Simulation summary

## Ba8In3 (Pm-3m)
r²SCAN results
field gradient Vzz (Ba): 8.29 ×10²¹ V/m²
field gradient's asymmetry (Ba): 0.00
quadrupole coupling size (Ba): 47.3 MHz
highest NQR line (Ba): 23.7 MHz
field gradient Vzz (In): -3.52 ×10²¹ V/m²
field gradient's asymmetry (In): 0.00

## Na2TlNp3Te6 (C2/m)
r2SCAN+rVV10 results
field gradient Vzz (Na): -0.096 ×10²¹ V/m²
field gradient's asymmetry (Na): 0.25
quadrupole coupling size (Na): 0.240 MHz
highest NQR line (Na): 0.121 MHz
field gradient Vzz (Tl): -1.09 ×10²¹ V/m²
field gradient's asymmetry (Tl): 0.27

## At3Ba4P (Cmmm)
r2SCAN+rVV10 results
field gradient Vzz (P): -0.53 ×10²¹ V/m²
field gradient's asymmetry (P): 0.82

## TiCo2Sn2 (Pmmn)
r²SCAN results
field gradient Vzz (Ti): 3.73 ×10²¹ V/m²
field gradient's asymmetry (Ti): 0.94
quadrupole coupling size (Ti): 22.3 MHz
highest NQR line (Ti): 4.31 MHz

## GaSe4Ta4Te4 (F-43m)
r2SCAN+rVV10 results
field gradient Vzz (Ga): 0.00 ×10²¹ V/m²
field gradient Vzz (Ta): 0.77 ×10²¹ V/m²
field gradient's asymmetry (Ta): 0.00
quadrupole coupling size (Ta): 59.2 MHz
highest NQR line (Ta): 12.7 MHz
field gradient Vzz (Te): 22.5 ×10²¹ V/m²

## BiMgPd6 (P4/mmm)
r²SCAN results
field gradient Vzz (Mg): -0.30 ×10²¹ V/m²
field gradient's asymmetry (Mg): 0.00
quadrupole coupling size (Mg): 1.44 MHz
highest NQR line (Mg): 0.432 MHz
field gradient Vzz (Bi): 2.06 ×10²¹ V/m²
field gradient's asymmetry (Bi): 0.00

## AgAlAs2Na2 (Ibam)
r²SCAN results
field gradient Vzz (Na): 0.45 ×10²¹ V/m²
field gradient's asymmetry (Na): 0.44
quadrupole coupling size (Na): 1.13 MHz
highest NQR line (Na): 0.585 MHz
field gradient Vzz (Ag): 1.87 ×10²¹ V/m²
field gradient's asymmetry (Ag): 0.44

## Ba2O2Se2Sn (I4/mmm)
r²SCAN results
field gradient Vzz (Ba): 8.99 ×10²¹ V/m²
field gradient's asymmetry (Ba): 0.00
quadrupole coupling size (Ba): 51.3 MHz
highest NQR line (Ba): 25.6 MHz
field gradient Vzz (Sn): -12.4 ×10²¹ V/m²
field gradient's asymmetry (Sn): 0.00

## CrFe (P4/nmm)
r²SCAN results
field gradient Vzz (Cr): -0.07 ×10²¹ V/m²
field gradient's asymmetry (Cr): 0.00
quadrupole coupling size (Cr): 0.263 MHz
highest NQR line (Cr): 0.131 MHz
field gradient Vzz (Fe): 0.09 ×10²¹ V/m²
field gradient's asymmetry (Fe): 0.06

## Nb2Ru3Zn2 (C2/m)
r²SCAN results
field gradient Vzz (Nb): 5.17 ×10²¹ V/m²
field gradient's asymmetry (Nb): 0.54
quadrupole coupling size (Nb): 40.0 MHz
highest NQR line (Nb): 6.51 MHz
field gradient Vzz (Zn): -4.63 ×10²¹ V/m²
field gradient's asymmetry (Zn): 0.82

## MnRh9Ti2 (P4/mmm)
r²SCAN results
field gradient Vzz (Ti): -0.33 ×10²¹ V/m²
field gradient's asymmetry (Ti): 0.09
quadrupole coupling size (Ti): 1.98 MHz
highest NQR line (Ti): 0.424 MHz
field gradient Vzz (Mn): 0.75 ×10²¹ V/m²
field gradient's asymmetry (Mn): 0.78

## MnP2S8 (P-1)
r2SCAN+rVV10 results
field gradient Vzz (Mn): 2.89 ×10²¹ V/m²
field gradient's asymmetry (Mn): 0.41
quadrupole coupling size (Mn): 23.0 MHz
highest NQR line (Mn): 6.70 MHz
field gradient Vzz (P): 2.50 ×10²¹ V/m²
field gradient's asymmetry (P): 0.49

## GeI6K2O18 (R-3)
r²SCAN results
field gradient Vzz (K): 1.60 ×10²¹ V/m²
field gradient's asymmetry (K): 0.00
quadrupole coupling size (K): 2.33 MHz
highest NQR line (K): 1.16 MHz
field gradient Vzz (Ge): -0.198 ×10²¹ V/m²
field gradient's asymmetry (Ge): 0.00

## Al2Pd5ScY2 (P4/mbm)
r²SCAN results
field gradient Vzz (Y): 3.56 ×10²¹ V/m²
field gradient's asymmetry (Y): 0.94
field gradient Vzz (Sc): -1.23 ×10²¹ V/m²
field gradient's asymmetry (Sc): 0.00
quadrupole coupling size (Sc): 6.57 MHz
highest NQR line (Sc): 1.41 MHz

## AsCo2Te2 (P6_3/mmc)
r2SCAN+rVV10 results
field gradient Vzz (Co): 0.38 ×10²¹ V/m²
field gradient's asymmetry (Co): 0.00
quadrupole coupling size (Co): 3.88 MHz
highest NQR line (Co): 0.831 MHz
field gradient Vzz (As): 9.98 ×10²¹ V/m²
field gradient's asymmetry (As): 0.00

## BaCuGa2Si (Imm2)
r²SCAN results
field gradient Vzz (Ba): 3.19 ×10²¹ V/m²
field gradient's asymmetry (Ba): 0.05
quadrupole coupling size (Ba): 18.2 MHz
highest NQR line (Ba): 9.10 MHz
field gradient Vzz (Cu): -2.59 ×10²¹ V/m²
field gradient's asymmetry (Cu): 0.77

## C24H18Cl4N2O8 (P-1)
r2SCAN+rVV10 results
field gradient Vzz (N): 1.90 ×10²¹ V/m²
field gradient's asymmetry (N): 0.99
quadrupole coupling size (N): 0.940 MHz
highest NQR line (N): 0.937 MHz

## Chevrel phase LiMo6Se8 (R-3)
r²SCAN results
field gradient Vzz (Li): -0.17 ×10²¹ V/m²
field gradient's asymmetry (Li): 0.00
quadrupole coupling size (Li): 0.163 MHz
highest NQR line (Li): 0.081 MHz
field gradient Vzz (Mo): 2.83 ×10²¹ V/m²
field gradient's asymmetry (Mo): 0.26

## BiSn3V12 (Pmmm)
r²SCAN results
field gradient Vzz (Bi): 3.41 ×10²¹ V/m²
field gradient's asymmetry (Bi): 0.53
quadrupole coupling size (Bi): 34.8 MHz
highest NQR line (Bi): 5.67 MHz

## Hf6In5Nb (Cmmm)
r²SCAN results
field gradient Vzz (Nb): -4.87 ×10²¹ V/m²
field gradient's asymmetry (Nb): 0.69
quadrupole coupling size (Nb): 37.7 MHz
highest NQR line (Nb): 6.04 MHz

## F6NaOsTl (P312)
r²SCAN results
field gradient Vzz (Na): 0.77 ×10²¹ V/m²
field gradient's asymmetry (Na): 0.04
quadrupole coupling size (Na): 1.93 MHz
highest NQR line (Na): 0.967 MHz
field gradient Vzz (Tl): -4.60 ×10²¹ V/m²
field gradient's asymmetry (Tl): 0.02

## Mg14CrVO16 (Pmmm)
r2SCAN+U results
field gradient Vzz (Cr): 10.4 ×10²¹ V/m²
field gradient's asymmetry (Cr): 0.92
quadrupole coupling size (Cr): 37.8 MHz
highest NQR line (Cr): 21.4 MHz
field gradient Vzz (V): -2.61 ×10²¹ V/m²
field gradient's asymmetry (V): 0.70

## BrF2KTl2 (P2_1/m)
r2SCAN+rVV10 results
field gradient Vzz (K): 1.55 ×10²¹ V/m²
field gradient's asymmetry (K): 0.17
quadrupole coupling size (K): 2.27 MHz
highest NQR line (K): 1.14 MHz
field gradient Vzz (Br): 6.64 ×10²¹ V/m²
field gradient's asymmetry (Br): 0.31

## Te5Y6Zn (C2/m)
r2SCAN+rVV10 results
field gradient Vzz (Zn): 0.50 ×10²¹ V/m²
field gradient's asymmetry (Zn): 0.76
quadrupole coupling size (Zn): 1.48 MHz
highest NQR line (Zn): 0.408 MHz